Computed values

| Formula | Symmetry | System | Functional | Remark | Result |
|---|---|---|---|---|---|
| W$_3$VS$_8$ | P$\bar{6}$m2, hexagonal | - | PBE+D3(BJ) | - | net spin moment 0.07 μ_B/atom |
| In$_2$SbAl$_2$As$_5$ | R3m, rhombohedral | - | r2SCAN meta-GGA | - | DOS within ~0.2 eV of E$_F$ 0.198 states/eV per atom |
| PbCdSSe | R3m | - | DFT (PBEsol) | - | lowest zone-center optical phonon frequency (negative if imaginary) 64.99 cm⁻¹ |
| hexagonal tungsten carbide | P$\bar{6}$m2, hexagonal | -4.5% biaxial strain in the (0001) plane | DFT (PBE) | - | DOS within ~0.2 eV of E$_F$ 0.132 states/eV per atom; energy relative to the unstrained structure 129.6 meV atom⁻¹; average in-plane normal stress (+ tensile, − compressive) -47.55 GPa |
| Sr$_2$PbNbO$_6$ | I4/m, tetragonal | - | r2SCAN meta-GGA | - | density 6.529 g/cm³; average nearest-neighbor distance 2.139 angstrom; a-axis lattice constant 5.834 angstrom; c-axis lattice parameter 8.539 angstrom; minimum Pb–neighbor distance d$_{min}$ 2.283 angstrom |
| Ba$_2$LaTaO$_6$ | C2/m, monoclinic | - | MACE-MPA-0+D3(BJ) (machine-learned potential) | - | volume 16.3 Å³ per atom |
| AlIn$_2$Ga$_3$N$_6$ | Cm, monoclinic | +0.5% uniaxial strain along [100] | PET-OMAD-S (machine-learned potential) | - | volume 12.6 Å³ per atom |
| Sr2FeVO6 | P4/mmm | at 8 GPa | DFT (PBE) | - | net spin moment 0.29 μ_B/atom |
| Sc$_3$AlGaN$_5$ | Imm2, orthorhombic | +1.5% biaxial strain in the (010) plane | r2SCAN meta-GGA | - | calculated lowest direct band-gap energy E$_{dir}$ 1.458 eV |
| ordered Al$_{0.5}$Ga$_{0.5}$N | P4/mmm, tetragonal | +0.5% uniaxial strain along [110] | DFT (PBEsol) | - | volume 8.9 Å³ per atom |
| Sc$_2$GaN$_3$ | P$\bar{3}$m1, trigonal | on the lattice of Sc2AlN3 | GW (G₀W₀@PBE) | - | calculated lowest direct band-gap energy E$_{dir}$ 2.902 eV |
| CuAgTa$_2$O$_6$ | R32, rhombohedral | - | GW (G₀W₀@PBE) | - | calculated band gap 1.52 eV |
| ordered Si$_{0.5}$Ge$_{0.5}$ | P6$_3$/mmc, hexagonal | - | GFN1-xTB (tight binding) | - | volume 18.6 Å³ per atom |
| CuAu-ordered silver indium selenide | - | +3% biaxial strain in the (110) plane | r²SCAN+rVV10 | - | energy relative to the unstrained structure 5.006 meV atom⁻¹; average in-plane normal stress (+ tensile, − compressive) 0.945 GPa |
| Al$_3$PAs$_2$ | P3m1, trigonal | -3% uniaxial strain along [11-20] | MACE-MPA-0 (machine-learned potential) | - | energy relative to the unstrained structure 6.565 meV atom⁻¹; uniaxial stress (tension positive) -3.087 GPa |
| K$_4$PbCSe | R3m, rhombohedral | - | PBE+D3 | - | calculated band gap 0.99 eV |
| nickel(II) telluride | - | two-dimensional crystal | WC | - | DOS within ~0.2 eV of E$_F$ 0.984 states/eV per atom |
| SiO2 | Ima2 | -0.8% biaxial strain in the (001) plane | DFT (PBEsol) | doubtful | hole conductivity effective mass (directional harmonic mean) 3.550 mₑ |
| RuIr$_2$Co | C2/m, monoclinic | -1.6% biaxial strain in the (001) plane | WC | - | DOS within ~0.2 eV of E$_F$ 1.171 states/eV per atom; average band velocity magnitude at E$_F$ 4.179 10⁵ m/s; DOS spin polarization near E$_F$ -2.71 %; maximum site-projected spin moment 1.012 μ_B |
| CGeSi4 | Imm2 | +3% uniaxial strain along [100], other dimensions held | DFT (PBEsol) | doubtful | energy relative to the unstrained structure 8.474 meV atom⁻¹ |
| ordered Cd$_{0.5}$Zn$_{0.5}$Cl$_2$ | - | two-dimensional crystal | DFT (PBE) | - | lowest zone-center optical phonon frequency (negative if imaginary) 54.48 cm⁻¹ |
| FeCoPd$_2$B$_2$ | Fmm2, orthorhombic | - | PET-OMat-S (machine-learned potential) | - | formation enthalpy -0.01 eV atom⁻¹ |
| CoNi3Si8 | C2/m | - | MS2 | - | DOS within ~0.4 eV of E$_F$ 0.175 states/eV per atom |
| GaSc$_2$BN$_4$ | Pmm2, orthorhombic | - | rev-vdW-DF2 | - | volume 14.0 Å³ per atom |
| FeCoNi$_2$ | Pmm2, orthorhombic | +0.8% biaxial strain in the (010) plane | DFT (PBEsol) | doubtful | energy relative to the unstrained structure 1.118 meV atom⁻¹ |
| BaHgPbSe$_3$ | P$\bar{6}$, hexagonal | at 4 GPa | DFT (PBE) | - | density 7.080 g/cm³; average nearest-neighbor distance 2.876 angstrom; shortest center-to-vertex distance in the Se coordination polyhedron 2.801 angstrom; longest Se–X distance (X = first-shell neighbor) 2.801 angstrom; (V − V$_0$)/V$_0$ -28.16 % |
| BaSrMnWO6 | F-43m | at 8 GPa | r2SCAN meta-GGA | doubtful: the k-mesh, or the interpolation on it, may be too coarse | maximum site-projected spin moment 3.814 μ_B |
| Ga$_4$AlAs$_4$Sb | Imm2, orthorhombic | -3.6% uniaxial strain along [001], other dimensions held | PBE+D4 | - | calculated lowest direct band-gap energy E$_{dir}$ 0.545 eV |
| NaCl-type barium sulfide | - | - | r2SCAN meta-GGA | - | conduction-band effective mass 0.43 mₑ |
| V2SbTe2 | P63/mmc | - | DFT-LDA | - | net spin moment 0.46 μ_B/atom |
| In3Ga2AlP6 | C2 | - | GFN1-xTB (tight binding) | - | volume 23.9 Å³ per atom |
| cubic CsSnBr3 | Pm-3m | -2% uniaxial strain along [110] | GLLB-SC | - | conduction-band effective mass 0.19 mₑ |